r2SCAN predicts that hexagonal KAs4O6(N3) in No. 191 has a shear elastic modulus of 15 GPa and a modulus of elasticity of 41 GPa.
r2SCAN gives monoclinic SrLaMgRuO6 in No. 7 a shear elastic modulus of 79 GPa and a modulus of elasticity of 201 GPa.
r2SCAN gives Ba3SrI8 in I4/mmm a shear elastic modulus of 7 GPa and a modulus of elasticity of 20 GPa.
r2SCAN+rVV10 predicts that Mg2ZnTe3 in Cc has a shear elastic modulus of 16 GPa and a modulus of elasticity of 43 GPa.